Calculated properties

* tetragonal Al4 Cu3 Ru1 in P4/mmm, #123: MACE-MPA-0 (machine-learned potential) single-crystal elastic constant C44 78.49 GPa, Hill-averaged Poisson ratio 0.310, vL (polycrystal) 5.965 km s⁻¹, shear sound speed (polycrystalline) 3.128 km s⁻¹, elastic Debye temperature θD 439.7 K
* monoclinic C1 Ge6 Si6 Ta1 in Cm, #8: PBEsol ΔEf 0.33 eV per atom
* triclinic C₈H₁₄O₆Se₂ in P1̄, #2, on the lattice of C8H14O6S2: HSE06+D3 theoretical band gap Eg 5.88 eV
* tetragonal Co2 Ge2 Nb1 in I4/mmm, #139: vdW-DF2 mean atomic volume 15.1 A^3/atom